DFT-r2SCAN gives PdIr$_{5}$Y$_{6}$ in Immm a R(450 nm) of 33 %, a R(550 nm) of 50 %, a R(633 nm) of 63 % and a R(650 nm) of 64 %.

DFT-r2SCAN gives Sn$_{4}$Mn$_{4}$Nd$_{3}$ in Immm a DOS at E$_{F}$ of 0.52 per eV per atom.

r²SCAN+U predicts that La2MnFeO6 in C2/m has a formation enthalpy of -2.91 eV/atom.

DFT-r2SCAN predicts that ZnLa$_{3}$Ge$_{3}$ in Imm2 has a ρλ along the worst axis of 296 ×10⁻¹⁶ Ω m².

DFT-r2SCAN predicts that Mo$_{2}$W$_{3}$V$_{3}$ in Immm has a C$_{11}$ of 432 GPa, a C$_{12}$ of 181 GPa, a C$_{13}$ of 173 GPa, a C$_{22}$ of 372 GPa, a C$_{23}$ of 232 GPa and a C$_{33}$ of 394 GPa.

r²SCAN + spin-orbit coupling gives Mo$_{2}$WCl$_{12}$ in P$\bar{3}$1m a magnetocrystalline anisotropy energy per unit volume of 0.058 MJ/m³ and a magneto-crystalline anisotropy energy E$_{MCA}$ of 0.068 meV per magnetic atom.

DFT-r2SCAN predicts that Mo$_{2}$Nb$_{3}$Ta$_{2}$ in C2/m has an ε$_{2}$^inter(0.5 eV) of 111, an ε$_{2}$^inter(0.75 eV) of 62, an ε$_{2}$^inter(1 eV) of 38, an ε$_{2}$^inter(1.25 eV) of 26, an ε$_{2}$^inter(1.5 eV) of 23 and an ε$_{2}$^inter(2 eV) of 23.

DFT-r2SCAN predicts that YAu2In2 in Pmmn has a R(450 nm) of 55 %, a R(550 nm) of 66 %, a R(633 nm) of 65 % and a R(650 nm) of 65 %.

DFT-r2SCAN predicts that Al$_{8}$LaCa$_{3}$ in R3m has a volume-normalized absorption cross section of a small nanosphere in water (400–700 nm) of 15 μm²/μm³ and a volume-normalized absorption cross section of a small nanosphere in water (700–1350 nm) of 5.2 μm²/μm³.

DFT-r2SCAN gives AgCu$_{3}$Pd$_{4}$ in P4/mmm a number of electrons in occupied 4d states per Pd atom of 9.5, an occupied Pd 4d band centre relative to E$_{F}$ of -2.17 eV, a number of electrons in occupied 3d states per Cu atom of 9.8, an occupied Cu 3d band centre relative to E$_{F}$ of -1.86 eV, a number of electrons in occupied 4d states per Ag atom of 9.8 and an occupied Ag 4d band centre relative to E$_{F}$ of -4.20 eV.

DFT-r2SCAN gives Ir$_{2}$Co$_{3}$ in R$\bar{3}$m a number of electrons in occupied 3d states per Co atom of 7.7, an occupied Co 3d band centre relative to E$_{F}$ of -2.83 eV, a number of electrons in occupied 5d states per Ir atom of 8.0 and an occupied Ir 5d band centre relative to E$_{F}$ of -3.71 eV.

DFT-r2SCAN predicts that Al$_{2}$AuRh in P4/mmm has a volume per atom of 14.6 Å³/atom.

r²SCAN shifted to the HSE06 gap + spin-orbit coupling predicts that BiCdSrF in P4/nmm has a calculated excess of the optical onset over the energy gap of 0.15 eV, a direct absorption onset at α = 10 μm⁻¹ of 1.77 eV, an optical absorption coefficient for vertical transitions at a wavelength of 589 nm of 22 per μm and an ideal PCE at 0.5 μm absorber thickness (direct transitions only) of 11.8 %.

DFT-r2SCAN gives Ga$_{2}$ZnTa in I$\bar{4}$m2 a plasma frequency ω$_{p}$ of 4.79 eV, a square root of the mean-square Fermi velocity of 7.23 ×10⁵ m/s, a product of electrical resistivity ρ and carrier mean free path λ of 15.9 ×10⁻¹⁶ Ω m², a smallest intraband plasma frequency of 4.77 eV, a maximum plasma frequency of 4.83 eV and a ρλ product along the best axis of 15.6 ×10⁻¹⁶ Ω m².

r²SCAN+rVV10 gives Fe$_{2}$BaSe$_{3}$ in Pmc2$_{1}$ an a-axis hole mass m$_{h}$,a of 4.7 m_e, a c-axis hole mass m$_{h}$,c of 6.3 m_e and a m$_{h}$* along b of 7.0 m_e.

DFT-r2SCAN predicts that Ca2ZnAs2 in Ibam has a calculated direct gap E$_{g}$^dir of 1.01 eV.

DFT-r2SCAN predicts that Pt$_{4}$Co in R$\bar{3}$m has a plasma frequency ω$_{p}$ of 6.71 eV, a square root of the mean-square Fermi velocity of 4.66 ×10⁵ m/s, a product of electrical resistivity ρ and carrier mean free path λ of 5.98 ×10⁻¹⁶ Ω m², a smallest intraband plasma frequency of 3.40 eV, a maximum plasma frequency of 7.86 eV and a ρλ product along the best axis of 4.46 ×10⁻¹⁶ Ω m².

DFT-r2SCAN gives LaPt2Cu in R-3m a volume-normalized absorption cross section of a small nanosphere in water (400–700 nm) of 15 μm²/μm³ and a volume-normalized absorption cross section of a small nanosphere in water (700–1350 nm) of 6.6 μm²/μm³.

DFT-r2SCAN gives AlW$_{5}$V$_{6}$ in Immm a spectral extent of optical hyperbolicity of 0.00 eV and a mean interband ε″ (800–2500 nm) of 61.

DFT-r2SCAN predicts that Zn$_{2}$Au$_{8}$Sb in C2/m has an ε$_{2}$^inter(3 eV) of 8.3 and an ε$_{2}$^inter(5 eV) of 4.8.

r²SCAN+rVV10 predicts that Au2NpBr6 in C2/c has a μ_0M_s of 0.12 T.

DFT-r2SCAN gives URu2Zn in P4/mmm an average net Bader charge per U atom of 1.17 e, an average net Bader charge per Ru atom of -0.64 e and an average net Bader charge per Zn atom of 0.11 e.

DFT-r2SCAN predicts that Ti$_{7}$SiN$_{8}$ in Fm$\bar{3}$m has a R(450 nm) of 35 %, a R(550 nm) of 66 %, a R(633 nm) of 73 % and a R(650 nm) of 74 %.

r²SCAN+rVV10 gives ScBa$_{2}$Cl$_{7}$ in P2$_{1}$/c a m$_{e}$*[100] of 2.4 m_e and a m$_{e}$*[010] of 8.8 m_e.

DFT-HSE06 predicts that CoZnSi$_{2}$O$_{6}$ in C2/c has a maximum magnitude of the atomic-sphere moment μ(Co) of 2.63 μB.

r²SCAN+rVV10 predicts that Y$_{8}$AsP$_{3}$Te$_{3}$ in R$\bar{3}$m has a number of electrons in occupied 4d states per Y atom of 2.1, a number of electrons in occupied 4s states per As atom of 1.5, an occupied As 4s band centre relative to E$_{F}$ of -11.18 eV, a number of electrons in occupied 4p states per As atom of 3.9, an occupied As 4p band centre relative to E$_{F}$ of -3.06 eV and a number of electrons in occupied 3p states per P atom of 3.9.

DFT-r2SCAN predicts that AgMnLa$_{2}$As$_{2}$O$_{2}$ in P$\bar{4}$m2 (remark: metallic, and in good metals electrons carry most of the heat) has a bulk modulus divided by modulus of rigidity of 2.09, a speed of longitudinal sound waves of 4.31 km/s, a sound velocity v$_{T}$ (shear mode) of 2.33 km/s, a mean sound velocity v$_{m}$ of 2.60 km/s, a Θ$_{D}$ of 287 K and a minimum lattice thermal conductivity κ$_{min}$ of 0.69 W/m·K.

DFT-r2SCAN gives ternary skutterudite Rh2Ge3S3 in R-3 an electron DOS effective mass of 4.3 m_e, a N$_{c}$ at 300 K of 2.2e+20 per cm³, an E$_{CB2}$ − E$_{CB1}$ of 0.03 eV, a m$_{h}$* of 0.31 m_e, a m$_{h}$* (DOS) of 0.29 m_e and a N$_{V}$ (300 K) of 3.9e+18 per cm³.

r²SCAN+rVV10 gives La4As2PSe in P2/m an average net Bader charge per La atom of 1.66 e, an average net Bader charge per As atom of -1.72 e, an average net Bader charge per P atom of -1.79 e and an average net Bader charge per Se atom of -1.40 e.

DFT-r2SCAN gives Zn$_{4}$RhCa in F$\bar{4}$3m a volume per atom of 15.5 Å³/atom.

DFT-HSE06 predicts that FeAl2Cl8 in C2/m has a maximum magnitude of the atomic-sphere moment μ(Fe) of 3.63 μB.

r²SCAN+rVV10 predicts that C4H10Hg2O6P2 in P21/c has a bulk modulus B$_{0}$ of 34 GPa.